formula & space group & functional & site magnetic moment (max.) [μ_B] & saturation magnetization [T] & absolute spin polarisation at the Fermi level [%] & min(E$_{non}$-FM) − E$_{FM}$ [meV per magnetic atom] \\
\hline
Mn$_{2}$NbZrB$_{8}$ & P2/m & r2SCAN & 2.01 & 0.00 & 0.00 & -16 \\
CoC & Cmcm & r²SCAN+rVV10 & 1.79 & 0.00 & 0.00 & -50 \\